Simulation summary

Calculations on hole transport in Fe4TiSi3 (P4/mmm) with HSE06 + SOC yield a 900 K Seebeck coefficient when doped to 1e+21 carriers per cubic centimeter of 105 μV K⁻¹.